First-principles data

GGA-PBEsol run on CuGaW2O8 (C2/c), neutral copper vacancy (V_Cu), 48-atom cell finished: total spin magnetic moment of the cell = 1 μ_B, maximum local spin moment = 0.277 μ_B
r²SCAN run on SrCaMo2O8 (I-4m2), neutral strontium self-interstitial (Sr_i), 36-atom cell finished: total spin magnetic moment of the cell = 0.000 μ_B
r²SCAN run on LiBa2ReN4 (P21/m), tungsten incorporated on the rhenium sublattice (W_Re), 12.5% W finished: total spin magnetic moment of the cell = 1 μ_B, maximum local spin moment = 0.488 μ_B
r²SCAN run on FeSi-type ruthenium monosilicide (P213), cobalt incorporated on the ruthenium sublattice (Co_Ru), 1 in 16 finished: total spin magnetic moment of the cell = 1.068 μ_B, maximum local spin moment = 1.195 μ_B